compound  symmetry  system  theory  remark  result
amorphous 10:1:1 indium-gallium-zinc oxide  -  O atom (bonded to 3 In and 1 Zn; 2.89 Å from the defect) at interstitial H (charge -1; as a hydroxyl; nearest metals In at 2.5 Å, In at 2.6 Å, In at 2.7 Å, In at 2.7 Å and In at 3.0 Å)  r2SCAN  such values missed their lab check; a learned potential made the glass; it may ionize in a larger cell; metals trap two of the electrons, and in HSE06 such forms are almost never as stable as charge +1; includes a lasting rearrangement of the glass  ¹⁷O quadrupolar coupling constant C_Q 3.40 MHz; quadrupole asymmetry parameter η 0.46
pristine (101) facet of anatase TiO2  -  Si atom (in Cl3Si; bonded to 3 Cl, and to O of the surface) of reacted SiCl4 (split into Cl3Si (on O and Ti) and Cl (on Ti)), adsorbate coverage of 0.86 per nm²  r²SCAN ΔSCF on r²SCAN+rVV10 geometries  its lab check passed, but had no case like this; other products may be lower  Si 2p3/2 core-level binding energy (CLBE, from the surface's pre-adsorption vacuum level, aligned to one measured peak) 108.84 eV
GaAlSb2  P-4m2, No. 115  Zr substituting for Ga (Zr_Ga), atomically ordered alloy  r²SCAN+rVV10 with HSE06 band edges  spin-orbit coupling matters here, and is left out; less sure for a partly filled d or f shell; this method missed its lab check  trap level Et − Ev (+/0) 0.66 eV; trap depth Ec − Et (+/0) 0.44 eV
a-In2O3  -  O atom (bonded to 4 In; 2.84 Å from the defect) at two interstitial H from a split H2 (charge 0; as one H on metal and a hydroxyl; the metals nearest to either H are In at 1.7 Å, In at 2.7 Å, In at 2.8 Å, In at 2.9 Å and In at 3.2 Å)  HSE06 on r²SCAN geometries  such values missed their lab check; a learned potential made the glass; includes a lasting rearrangement of the glass  ¹⁷O quadrupolar coupling constant C_Q -3.78 MHz
α-cristobalite SiO2(101) with 4.9 single silanols per nm²  -  band of the antisymmetric deformation of CH3 bonded to Al (8 modes per cell) at the reacting site after the step O-SiMe3* + Al2Me6 → O-Al2Me5* + SiMe4 (earlier: SiMe3(NMe2) binds at O-H and loses NMe2 as HNMe2), 1.6 nm² cell  rev-vdW-DF2  such values missed their lab check in r2SCAN+rVV10; the product may have lower forms  harmonic freq. (intensity-weighted avg.) 1416 cm^-1
gallium(III) oxide (Ga2O3)  R-3c, No. 167  corundum lattice, stretched along [10-10] with full lateral and shear relaxation  RPBE  -  Cauchy stress at 1% tensile strain 2.33 GPa; Cauchy stress at 2.5% tensile strain 5.41 GPa; Cauchy stress at 5% tensile strain 9.34 GPa; Cauchy stress at 6.2% tensile strain 10.6 GPa; Cauchy stress at 7.5% tensile strain 11.2 GPa; Cauchy stress at 8.4% tensile strain 11.3 GPa
amorphous Ga-Zn oxide (Ga:Zn = 1:5)  -  12 non-hydroxyl O atoms (those within 4 Å of the defect) at interstitial H (charge -1; as a hydroxyl; nearest metals Zn at 2.5 Å, Zn at 2.5 Å, Zn at 3.3 Å, Zn at 3.4 Å and Zn at 3.6 Å)  r2SCAN  not checked against measurements; a learned potential made the glass; it may ionize in a larger cell; metals trap two of the electrons, and in HSE06 such forms are almost never as stable as charge +1; without the cell's charged background, about 0.2 eV higher per unit of positive charge  average initial-state O 1s core-level binding energy shift relative to the same atoms in the defect-free structure -0.02 eV
NbOI2-type monolayer of TaOBrI (Br above, I below)  -  paraelectric reference structure, lattice constants of the ferroelectric phase  LDA  not checked against measurements; it has no polar well  energy change on going from the polar form to this one 0.0 meV per 8-atom cell
aqueous cleavage of the Si-O bond of Si(CH3)(OH)2-OH (a cluster model of a low-k organosilicate) by OH⁻  -  microsolvated by 3 extra waters, 1 mol/L etchant, associative route  DLPNO-CCSD(T)/CBS//B3LYP-D4 plus ωB97M-V/SMD solvation  this method missed its lab check  maximum Gibbs energy rise from the reactants or any minimum to a later transition state at 25 °C 52.3 kJ/mol; log10 of the pseudo-first-order Eyring rate constant per bond in s⁻¹ at 25 °C and 1 mol/L etchant 3.6
palladium silicide (Pd2Si)  P-62m, No. 189  Be substituting for Pd (Be_Pd), most stable of the symmetry-inequivalent sites, chemical-potential limits from the pure elements or the onset of spontaneous vacancies, other compounds neglected  optB86b-vdW on r²SCAN geometries  not checked against measurements  dissolution energy of Be from bulk Be (Pd-rich) 1.11 eV; dissolution energy of Be from bulk Be (Si-rich) 0.10 eV
gaseous CoBr  -  name: cobalt monobromide  binary-encounter-Bethe (BEB) theory on G0W0 levels//ωB97X-D3(BJ)  not checked against measurements  total ionisation cross section σ_ion for 70 eV electrons 8.09 Å²; total ionisation cross section σ_ion for 100 eV electrons 8.16 Å²; total ionisation cross section σ_ion for 200 eV electrons 7.07 Å²; total ionisation cross section σ_ion for 500 eV electrons 4.58 Å²; total ionisation cross section σ_ion for 1000 eV electrons 2.90 Å²
dissociation of adsorbed MoOF4 into adsorbed MoOF3 and F on Zn-precovered Mo(110) (14.3 Zn atoms per nm²)  -  periodic surface cell of 1.12 square nanometres  rev-vdW-DF2  DFT didn't follow the whole path  breaking Mo-F bond distance at the TS 3.21 Å; imaginary frequency of the transition state (magnitude, rigid slab) 23 cm^-1; total net Bader charge of the adsorbed species in the TS geometry -1.32 e; ZPVE correction to the forward barrier height -0.03 eV
zircon-type hafnium orthosilicate  -  Pt substituting for Hf (Pt_Hf)  HSE06  -  r_min(Pt–O), charge state q = -1 2.03 Å; magnitude of the Pt displacement from its lattice site for defect charge -1 0.39 Å; r_min(Pt–O), charge state q = -2 2.09 Å; magnitude of the Pt displacement from its lattice site for defect charge -2 0.00 Å; r_min(Pt–O), charge state q = -4 1.94 Å; magnitude of the Pt displacement from its lattice site for defect charge -4 1.52 Å
amorphous Ga-Zn mixed oxide with a molar Ga-to-Zn ratio of 1:2  -  O atom (bonded to 1 Ga and 3 Zn at 1.88 to 2.02 Å), defect-free, melt-quenched sample 6  r2SCAN  such values missed their lab check; a learned potential made the glass  ¹⁷O quadrupolar coupling constant C_Q 2.14 MHz; quadrupole asymmetry parameter η 0.37
one Hf atom on free-standing monolayer 1H-MoTe2 with O in place of one Te of the upper face  -  -  RPBE on r²SCAN+rVV10 geometries  the same calculation in r2SCAN+rVV10 missed its lab check; the atom pulls one of the sheet's from its place  E_sheet + E_free atom − E_sheet+atom at the most stable site 4.97 eV; energy relative to an adatom on the pristine sheet at its deepest site -3.68 eV
aqueous species NiF4(H2O)2⁻  -  S = 1/2 state in an octahedral environment  ωB97M-V/SMD//B3LYP-D4 with no outer waters  -  partial charge on Ni from IAO population analysis 1.70 e; ⟨q_IAO⟩ of the F ligands -0.72 e; mean q_IAO per H₂O ligand 0.09 e; IAO charge on the most positive H 0.427 e; integrated spin density on Ni 0.94